Simulation summary

* AlGaPAs in Pmc21: HSE06@PBE theoretical band gap E_g 1.80 eV
* HfSSe in C2/m, monoclinic, +2.25% shear deformation between [010] and [001]: PET-OMAD-S+D3(BJ) (machine-learned potential) (remark: without LO-TO splitting) ω_max(Γ) 308 cm⁻¹
* GaAlN2 in P3m1, trigonal, P3m1 site ordering, fraction of unlike pairs = 25%: PBEsol cell volume per atom 10.9 A^3/atom
* CdSe in F-43m, on the lattice of CdS: HSE06@PBE theoretical direct band gap 1.644 eV [measured: unstrained CdSe (sphalerite, F-43m): band gap = 1.7 eV (300 K, direct)]
* B1 CaS, biaxially strained by +2.4% in the (111) plane, cell otherwise fixed: HSE06 theoretical direct band gap 4.354 eV [measured: unstrained CaS (Fm-3m): smallest direct gap = 5.3 eV]
* Mg2Zn3O5 in R3m, rhombohedral, at 2 gigapascals: SevenNet-0 (machine-learned potential) cell volume per atom 12.2 A^3/atom
* PdPt3 in Pmmm, orthorhombic: PET-OMat-S (machine-learned potential) formation enthalpy -0.03 eV per atom
* Fe2Pt2Pd3 in I4/mmm: r2SCAN electronic density of states near the Fermi level (within about 0.2 eV) 1.007 states/eV per atom, spin polarisation near the Fermi level -52.97 %, largest on-site spin moment 3.140 μB
* IrNi3GeSi3 in Pm, -1.5% biaxial strain in the (001) plane: revPBE electronic density of states near the Fermi level (within about 0.2 eV) 0.277 states/eV per atom
* Mo2Pt3 in P-3m1, trigonal: MACE-MPA-0 (machine-learned potential) cell volume per atom 15.9 A^3/atom
* NbW2CN2 in P3m1, trigonal: PET-OMat-S (machine-learned potential) shear modulus (VRH average) 196.7 GPa, aggregate Young's modulus Y (VRH) 494.6 GPa, elastic stiffness constant C11 616.3 GPa, elastic stiffness constant C12 198.9 GPa, elastic stiffness constant C13 180.7 GPa, elastic stiffness constant C33 710.1 GPa
* Li4Mn3GaO8 in C2, monoclinic: PBE+U largest on-site spin moment 3.850 μB